3C-SiC (F-43m)
functional: PBEsol+D3
bulk modulus: 225 GPa
experiment: bulk modulus 225 GPa (β (3C), 298 K, from elastic constants)

Al1 Sc2 Zn1 (P4/mmm, No. 123)
functional: SevenNet-l3i5 (machine-learned potential)
bulk modulus: 81 GPa

TaWO4 (Cmmm)
functional: PET-MAD-S 1.6 (machine-learned potential)
bulk modulus: 277 GPa

fluorite TiO2 (Fm-3m, No. 225)
functional: GGA-PBEsol
bulk modulus: 270 GPa
experiment: TiO2 (rutile, P42/mnm): bulk modulus 224 GPa

Cl2 Zn1 (R-3m, No. 166)
functional: DFT-LDA
bulk modulus: 34 GPa
experiment: Cl2 Zn1 (distorted CdI2 type): bulk modulus 45 GPa (high-pressure phase)

Ti (Fm-3m, No. 225)
functional: DFT-LDA
bulk modulus: 124 GPa
experiment: Ti (hcp, P63/mmc): bulk modulus 106 GPa

Ru1 Sb1 V1 (F-43m, No. 216), at the lattice parameters of NbRuSb
functional: r²SCAN+SOC
bulk modulus: 121 GPa

Hg3 S1 Se5 Zn3 (P3m1, No. 156)
functional: PET-OMAD-S (machine-learned potential)
bulk modulus: 56 GPa

PdNi3Ge2Si2 (Pm)
functional: MACE-MPA-0 (machine-learned potential)
bulk modulus: 140 GPa

Br1 Cl2 Rb3 (P-6m2, No. 187)
functional: PBE+D3(BJ)
bulk modulus: 16 GPa

Al1 Ga1 Se4 Zn1 (I-4, No. 82)
functional: GGA-PBEsol
bulk modulus: 42 GPa

Hf1 O2 (Pca21, No. 29)
functional: MACE-MPA-0 (machine-learned potential)
bulk modulus: 208 GPa
experiment: Hf1 O2 (PbCl2 type, Pnma): bulk modulus 340 GPa